Computed values

SevenNet-l3i5+D3(BJ) (machine-learned potential) predicts that Sc2CF2 (R-3m, No. 166) (remark: without LO-TO splitting) has a highest zone-center phonon of 514 cm-1.

PBEsol gives Ga3PdMg2 (P6_3/mmc, No. 194) (remark: without LO-TO splitting) a highest zone-center phonon of 286 cm-1.

PBEsol predicts that InAgAu2Y3Mg2 (Amm2, No. 38) (remark: without LO-TO splitting) has a highest zone-center phonon of 260 cm-1.

SevenNet-l3i5 (machine-learned potential) gives Ag2ClF2 (Fddd) (remark: without LO-TO splitting) a highest zone-center phonon of 303 cm-1.

SevenNet-0 (machine-learned potential) gives Ga2ZnPdLa (I-4m2, No. 119) (remark: without LO-TO splitting) a highest zone-center phonon of 182 cm-1.

PET-OMAD-S (machine-learned potential) gives Ba4N2HBr (R-3m) (remark: without LO-TO splitting) a highest zone-center phonon of 669 cm-1.

PBEsol predicts that Ca3Sr2Ba2 (P-1, No. 2) (remark: without LO-TO splitting) has a highest zone-center phonon of 125 cm-1.

PBEsol gives Ga4IrFeY2 (Amm2, No. 38) (remark: not the ground state; without LO-TO splitting) a highest zone-center phonon of 239 cm-1.

PET-OMat-S (machine-learned potential) predicts that In2AgNi2 (P-3m1, No. 164) (remark: without LO-TO splitting) has a highest zone-center phonon of 214 cm-1.

rigid-ion Morse (force field) gives Al2Ge2O7 (P21/c) (remark: without LO-TO splitting) a highest zone-center phonon of 1080 cm-1.

MACE-MPA-0 (machine-learned potential) predicts that V2AlTiC4 (C2/m, No. 12) (remark: without LO-TO splitting) has a highest zone-center phonon of 688 cm-1.

MACE-MPA-0 (machine-learned potential) gives GaScMg (P-62m, No. 189) (remark: without LO-TO splitting) a highest zone-center phonon of 304 cm-1.

PET-MAD-S 1.6 (machine-learned potential) gives Al6Cu3Sr2 (P-62m, No. 189) (remark: without LO-TO splitting) a highest zone-center phonon of 355 cm-1.

MACE-MPA-0 (machine-learned potential) predicts that TlCs2As (Amm2, No. 38) (remark: without LO-TO splitting) has a highest zone-center phonon of 122 cm-1.

PET-MAD-S 1.6 (machine-learned potential) predicts that In6Y (P4/nbm, No. 125) (remark: without LO-TO splitting) has a highest zone-center phonon of 195 cm-1.

PBEsol predicts that Ga4Rh5Mo (P4/mmm, No. 123) (remark: without LO-TO splitting) has a highest zone-center phonon of 242 cm-1.

r2SCAN predicts that Ni5FeMn4 (C2/m, No. 12) (remark: without LO-TO splitting) has a highest zone-center phonon of 282 cm-1.

PBEsol gives Cu2BaP2 (P4/nmm, No. 129) (remark: without LO-TO splitting) a highest zone-center phonon of 280 cm-1.

PET-OMat-S (machine-learned potential) gives InZnVF6 (P312) (remark: without LO-TO splitting) a highest zone-center phonon of 468 cm-1.

MACE-MPA-0 (machine-learned potential) gives CaCoNi2Ga4 (R-3m) (remark: without LO-TO splitting) a highest zone-center phonon of 206 cm-1.

PET-MAD-S 1.6 (machine-learned potential) predicts that FrPbBi (Imm2) (remark: doubtful: it relaxed to a cell whose proportions differ from the given one's by over 8%; without LO-TO splitting) has a highest zone-center phonon of 108 cm-1.

PET-OMat-S (machine-learned potential) predicts that Pt3SrBa3 (R-3, No. 148) (remark: without LO-TO splitting) has a highest zone-center phonon of 135 cm-1.

rVV10 gives MnCaCl4 (P2/m, No. 10) (remark: without LO-TO splitting) a highest zone-center phonon of 278 cm-1.

rVV10 gives Bi2Sb2Se3Te3 (P2/m) (remark: without LO-TO splitting) a highest zone-center phonon of 162 cm-1.

PBEsol predicts that In3Ti2 (P4/m, No. 83) (remark: without LO-TO splitting) has a highest zone-center phonon of 242 cm-1.

PET-OMat-S (machine-learned potential) gives NaK2I3 (Immm, No. 71) (remark: without LO-TO splitting) a highest zone-center phonon of 116 cm-1.

PBEsol gives CrHf2N3 (I4/mmm, No. 139) (remark: without LO-TO splitting) a highest zone-center phonon of 733 cm-1.

MACE-MPA-0 (machine-learned potential) gives Al2Ag4La (I4/mmm, No. 139) (remark: without LO-TO splitting) a highest zone-center phonon of 316 cm-1.

PET-OMAD-S (machine-learned potential) predicts that Mo4W3Nb4 (C2/m, No. 12) (remark: without LO-TO splitting) has a highest zone-center phonon of 246 cm-1.

PBEsol gives Sn3InPt2Sr2 (Cm, No. 8) (remark: without LO-TO splitting) a highest zone-center phonon of 164 cm-1.

PBEsol predicts that SnTaSe2 (P6_3/mmc, No. 194) (remark: without LO-TO splitting) has a highest zone-center phonon of 282 cm-1.

PET-OMAD-S+D3(BJ) (machine-learned potential) gives Al2In3AsSb4 (C2, No. 5) (remark: without LO-TO splitting) a highest zone-center phonon of 339 cm-1.